{"compound": "Sc2H2S", "space_group": "P63/mmc", "system": "(10-10) surface", "method": "r2SCAN", "surface energy σ [J m⁻²]": 1.23}
{"compound": "CdIn2GeN4", "space_group": "I-42m", "system": "temperature: 300, grain: 20, mass of: Ge, mass: 114.8", "method": "Boltzmann equation in r2SCAN+rVV10, with Ge's mass set to 114.8", "share of κ_lat due to interband phonon tunnelling at 300 K (r2SCAN, Boltzmann equation, mass substitution on one element) [%]": 0.00, "four-phonon contribution to the total scattering rate of heat-carrying phonons at 300 K with one element's mass modified (BTE, r2SCAN) [%]": 5.0, "mean free path above which phonons carry half of the heat at 300 K (Boltzmann transport equation, r²SCAN, altered mass for one element) [nm]": 215.9, "lattice thermal conductivity along the a axis at 300 K from the Boltzmann transport equation in r2SCAN with the atomic mass of one element changed [W/(m K)]": 40.36, "r2SCAN lattice thermal conductivity κ_lat in the b direction at 300 K from the Boltzmann transport equation with one element's mass altered [W/(m K)]": 40.36, "κph ∥ c (300 K, phonon BTE, DFT-r2SCAN, modified mass for one element) [W/(m K)]": 38.14}
{"compound": "Hg2 Te3 Zn1", "space_group": "Cmc2₁, no. 36", "method": "Meep, on r2SCAN with the gap of HSE06", "wire-grid polarizer extinction ratio at 248 nm [dB]": 24.8, "WGP transmittance at 248 nm [%]": 45}
{"compound": "Sc2SeS2", "space_group": "Immm", "method": "Boltzmann equation in r2SCAN", "wave-like tunneling fraction of the lattice thermal conductivity at 300 K from the Boltzmann transport equation with r2SCAN [%]": 1.46, "κph anisotropy ratio (max/min, 300 K, r2SCAN-BTE)": 1.68, "lowest directional κL at 300 K (r2SCAN, phonon BTE) [W/(m K)]": 7.47, "mean relative spectral width of the phonon modes at 300 K from Boltzmann transport theory at the r²SCAN level [%]": 1.35, "lattice thermal conductivity (κxx + κyy + κzz)/3 at 300 K in r2SCAN [W/(m K)]": 9.9}
{"compound": "Fe1 Mg4 Rh5", "space_group": "P4/mmm, no. 123", "method": "r2SCAN", "calculated density [g/cm3]": 7.67, "formation energy with respect to competing phases [meV/atom]": 3, "cohesive energy [eV/atom]": 4.31, "DOS at EF [per eV per atom]": 0.36}
{"compound": "Ru4 Sc1 Th1", "space_group": "F4̄3m, no. 216", "method": "r2SCAN", "cell volume per atom [Å³ per atom]": 17.5}
{"compound": "As8 Cd4 Ge3 Si1", "space_group": "P4̄, no. 81", "system": "wavelength: 850, thickness: 800, diameter: 10, bias: 2.8, gap: HSE06, bands: hse06", "method": "a photodiode's simulation (drift-diffusion, with HSE06's gap and carriers and r2SCAN+rVV10's spectrum)", "photodetector bandwidth [GHz]": 93.40, "QE at 850 nm [%]": 94, "bandwidth × quantum efficiency [GHz]": 88.24, "saturation photocurrent per unit area [A/cm²]": 34173.8}
{"compound": "Mg1 Mn1 O6 Ti2", "space_group": "R3, no. 146", "method": "r2SCAN+U", "calculated lowest direct bandgap [eV]": 2.58}
{"compound": "Cl2 I1 Sb1", "space_group": "Pnma, no. 62", "method": "r2SCAN+rVV10, Reuss's bound at 300 K", "r2SCAN Reuss-averaged bulk modulus at 300 K [GPa]": 6.7}
{"compound": "InAlS2", "space_group": "R3m", "method": "HSE06+D3", "calculated lowest direct bandgap [eV]": 2.64, "calculated electronic band gap Eg with SOC included [eV]": 1.91, "calculated density [g/cm3]": 3.74, "formation energy with respect to competing phases [meV/atom]": 190}
{"compound": "Al8 Fe3 Mg9 O48 Si12", "space_group": "C2, no. 5", "method": "r2SCAN+U", "bulk modulus B [GPa]": 177}
{"compound": "Ba4SrO4", "space_group": "I4mm", "method": "r2SCAN, for the best-conducting or the mean polarisation", "remark": "above a zero of ε1 at 0.82 eV that is too damped to count", "ħω_p of the lowest plasmon (most conductive polarisation or polarisation average) [eV]": 2.12}
{"compound": "Sc2TiN3", "space_group": "P-3m1", "method": "r2SCAN", "bulk modulus B [GPa]": 240}
{"compound": "Al2 Ge4 Mo3", "space_group": "C2, no. 5", "method": "r2SCAN", "bulk modulus B [GPa]": 178}
{"compound": "CuHg3O4", "space_group": "C2/c", "system": "temperature: 300", "method": "r2SCAN+U", "r2SCAN+U BTE 4ph share of heat-carrying phonon scattering at T = 300 K [%]": 15.0, "phonon mean free path at 50% cumulative lattice thermal conductivity at 300 K (BTE, r2SCAN+U) [nm]": 8.0}
{"compound": "Al2 Hf6 O1", "space_group": "Fm3̄m, no. 225", "method": "r2SCAN", "cell volume per atom [Å³ per atom]": 18.4}
{"compound": "α-trisilicon tetranitride", "space_group": "P31c, no. 159", "method": "r2SCAN", "bulk modulus B [GPa]": 240, "experiment": "bulk modulus = 248 GPa (α, polycrystal)"}
{"compound": "tristrontium aluminate (Sr₃Al₂O₆)", "space_group": "R3̄c, no. 167", "system": "(0001) facet", "method": "r2SCAN", "surface energy σ [J m⁻²]": 1.20}
{"compound": "Au3 Ta2 W1", "space_group": "P4/mmm, no. 123", "method": "r2SCAN", "ΔHf [eV/atom]": -0.08}
{"compound": "Ag1 Ni2 O6 Te1", "space_group": "P1, no. 1", "method": "r2SCAN+U", "calculated density [g/cm3]": 6.59, "formation energy with respect to competing phases [meV/atom]": 44}
{"compound": "O9 Pa2 Si2", "space_group": "Pmmn, no. 59", "method": "r2SCAN", "calculated density [g/cm3]": 5.64, "formation energy with respect to competing phases [meV/atom]": 15, "cohesive energy [eV/atom]": 7.12}
{"compound": "Bi3 La1 Nb2 O11 Pb1 Te1(001)", "space_group": "C2/m, no. 12", "method": "r2SCAN", "E_vac − EF [eV]": 5.92}
{"compound": "MoO2F2", "space_group": "Cmcm", "system": "(001) surface", "method": "r2SCAN", "ionization energy [eV]": 9.28}
{"compound": "O7 Pd2 Tb2", "space_group": "Fd3̄m, no. 227", "method": "HSE06", "cell volume per atom [Å³ per atom]": 11.8}
{"compound": "Cd1 Cu2 S4 Si1", "space_group": "I4̄2m, no. 121", "system": "temperature: 600, bands: hse06, carriers: holes, doping: 21", "method": "strained cells' levels (r2SCAN, without spin-orbit coupling)", "hole deformation potential Ξh [eV]": 0.9}
{"compound": "V2W3O14", "space_group": "P2/c", "method": "r2SCAN+U", "r2SCAN+U BTE 4ph share of heat-carrying phonon scattering at T = 300 K [%]": 8.7}
{"compound": "Ag3 Ba2 K1 Te6", "space_group": "Immm, no. 71", "method": "r2SCAN+rVV10", "smallest principal plasma frequency ħω_p [eV]": 0.05, "ωp,mid/ωp,max (principal values)": 0.98, "α_sol (flat surface) [%]": 54, "visible light transmission (VLT) at 10 nm film thickness [%]": 81, "localized surface plasmon resonance quality factor −ε1/ε2 at 633 nm": 0.00, "optical reflectivity at a wavelength of 633 nm [%]": 22}
{"compound": "Ru2 Sc1 Ta1", "space_group": "Fm3̄m, no. 225", "method": "r2SCAN", "modulus of rigidity [GPa]": 111, "modulus of elasticity in tension [GPa]": 286}
{"compound": "orthorhombic dinickel silicide", "method": "r2SCAN, with independent particles", "film k at 365 nm": 1.99, "365 nm refractive index (RI) of the film": 2.26}
{"compound": "Cs1 In5 Te8", "space_group": "P2, no. 3", "system": "temperature: 600, bands: hse06, carriers: holes, doping: 19", "method": "r2SCAN's bands fitted to HSE06's (with spin-orbit coupling)", "bandgap of the input band structure (HSE06 with SOC) [eV]": 1.20}
{"compound": "Bi1 La2 Te3", "space_group": "P4̄m2, no. 115", "system": "spin-orbit: if heavy", "method": "Ziman's formula (on r2SCAN's electron-phonon coupling, with PBEsol's spin-orbit correction)", "relative increase in electron-phonon resistivity with temperature at 300 K in r²SCAN (spin-orbit correction included, if any) [% per K]": 0.342}
{"compound": "α-nickel monosulfide", "space_group": "P6₃/mmc, no. 194", "system": "temperature: 300", "method": "Boltzmann equation in r2SCAN", "mean relative spectral width of the phonon modes at 300 K from Boltzmann transport theory at the r²SCAN level [%]": 2.85, "wave-like tunneling fraction of the lattice thermal conductivity at 300 K from the Boltzmann transport equation with r2SCAN [%]": 2.39}